DFT results

[GGA-PBEsol] CdAgCu in I4mm: ρ0λ averaged over transport directions = 8.181 10⁻¹⁶ Ω m², ρ0λ within the basal plane = 7.803 10⁻¹⁶ Ω m², (ρλ)_c = 9.060 10⁻¹⁶ Ω m², Hill-averaged Poisson ratio = 0.388
[DD-PBE0] Al4C2SSe in I-4, +1.8% shear strain between [100] and [001]: computed smallest direct gap = 2.376 eV
[LDA] SrAuIn2Ge in I4mm, +0.5% strain applied along the [110] axis: electronic density of states near the Fermi level (within about 0.2 eV) = 0.248 states/eV per atom, E_strain = 0.159 meV/atom, uniaxial stress (tension positive) = 0.413 GPa
[GGA-PBEsol] Ca6ZrSe8 in Fm-3m: lowest optical phonon frequency at Γ (imaginary shown as negative) = 73.20 cm⁻¹, mean clamped-ion dielectric constant = 6.223, orientationally averaged refractive index in the long-wavelength limit = 2.495, ne − no = 0.000
[r²SCAN] MgScTi2N in P4/mmm: resistivity ρ at 300 K = 30.2 uOhm cm
[PET-OMAD-S (machine-learned potential)] Mg4IrAgSn2 in P-6m2: c44 = 25.34 GPa, Hill-averaged Poisson ratio = 0.337, longitudinal sound speed in the polycrystalline material = 4.100 km/s, isotropic aggregate VS = 2.031 km/s, Debye temperature ΘD from the average sound velocity = 250.4 K
[LDA+SOC] Sn2GeSe3 in P3m1 (remark: doubtful: the gap is so narrow that the bands may be crossed or inverted): computed band gap = 0.06 eV
[r²SCAN] GaBNSb in P3m1, +2.4% biaxial strain in the (0001) plane: cell volume per atom = 15.7 A^3/atom